## ScHf₂Sb (scandium hafnium antimonide) (I-4)
r2SCAN meta-GGA results
ρ: 9.58 g/cm^3
formation energy with respect to competing phases: 76 meV/atom
electronic density of states at the Fermi level N(EF): 0.791 per eV per atom

## fcc nickel
r2SCAN meta-GGA results
ρ: 9.28 g/cm^3
formation energy with respect to competing phases: -1 meV/atom
E_coh: 4.63 eV per atom
electronic density of states at the Fermi level N(EF): 1.17 per eV per atom
measured: density = 8.9 g/cm³ (cubic, 293 K), cohesive energy = 4.435 eV per atom (0 K)

## Hf₃Ni₂Si₃ (hafnium nickel silicide) (Cmcm)
r2SCAN meta-GGA results
ρ: 10.16 g/cm^3
formation energy with respect to competing phases: -1 meV/atom
E_coh: 6.20 eV per atom
electronic density of states at the Fermi level N(EF): 0.40 per eV per atom
measured: density = 9.97 g/cm³ (orthorhombic, X-ray density, X-ray diffraction)

## Zr-Rh compound ZrRh (Cmcm)
r2SCAN meta-GGA results
ρ: 8.92 g/cm^3
formation energy with respect to competing phases: -80 meV/atom
E_coh: 6.44 eV per atom
electronic density of states at the Fermi level N(EF): 0.39 per eV per atom

## Ti-Rh-In compound Ti₃Rh₂In₃ (P-62m)
r2SCAN meta-GGA results
ρ: 8.19 g/cm^3
formation energy with respect to competing phases: -5 meV/atom
E_coh: 4.57 eV per atom
electronic density of states at the Fermi level N(EF): 0.40 per eV per atom

## Ho5Tl2Sb2 (Cmce)
GGA-PBEsol results
ρ: 10.10 g/cm^3
formation energy with respect to competing phases: -13 meV/atom
electronic density of states at the Fermi level N(EF): 0.92 per eV per atom

## Ac₅GaTe₄ (actinium gallium telluride) (I4/m)
r2SCAN+rVV10 results
ρ: 7.66 g/cm^3
formation energy with respect to competing phases: 3 meV/atom
E_coh: 4.81 eV per atom
electronic density of states at the Fermi level N(EF): 0.39 per eV per atom

## K2CdIn7 (P-4m2)
r2SCAN meta-GGA results
ρ: 5.59 g/cm^3
formation energy with respect to competing phases: 11 meV/atom
E_coh: 2.18 eV per atom
electronic density of states at the Fermi level N(EF): 0.36 per eV per atom

## Ca₂La₂MgTi₃O₁₂ (P1)
r2SCAN meta-GGA results
ρ: 5.08 g/cm^3
formation energy with respect to competing phases: 14 meV/atom
E_coh: 6.58 eV per atom

## Sc4Zr3O12 (P-1)
r2SCAN meta-GGA results
ρ: 4.81 g/cm^3
formation energy with respect to competing phases: 21 meV/atom
E_coh: 7.32 eV per atom

## Li-Cd compound Li₂Cd₅ (C2/c)
r2SCAN meta-GGA results
ρ: 7.00 g/cm^3
formation energy with respect to competing phases: 22 meV/atom
E_coh: 1.40 eV per atom
electronic density of states at the Fermi level N(EF): 0.26 per eV per atom

## Sc8N5 (R-3m)
r2SCAN meta-GGA results
ρ: 3.77 g/cm^3
formation energy with respect to competing phases: 28 meV/atom
E_coh: 5.98 eV per atom
electronic density of states at the Fermi level N(EF): 0.48 per eV per atom

## Pd₆HgTe₂ (palladium mercury telluride) (I-4m2)
r2SCAN+rVV10 results
ρ: 10.34 g/cm^3
formation energy with respect to competing phases: 72 meV/atom
E_coh: 3.82 eV per atom
electronic density of states at the Fermi level N(EF): 0.57 per eV per atom

## Mn₅Fe₅Si₆ (manganese iron silicide) (Amm2)
r2SCAN meta-GGA results
ρ: 6.24 g/cm^3
formation energy with respect to competing phases: 10 meV/atom
E_coh: 4.56 eV per atom
electronic density of states at the Fermi level N(EF): 0.55 per eV per atom

## MgGaF5 (C2221)
r2SCAN meta-GGA results
ρ: 4.09 g/cm^3
formation energy with respect to competing phases: 17 meV/atom
E_coh: 4.56 eV per atom

## Au-Pb compound AuPb₃ (Pm-3m)
r2SCAN meta-GGA results
ρ: 12.52 g/cm^3
formation energy with respect to competing phases: 118 meV/atom
E_coh: 2.92 eV per atom
electronic density of states at the Fermi level N(EF): 0.49 per eV per atom
measured: AuPb3 (tetragonal, I-42m): density = 12.8 g/cm³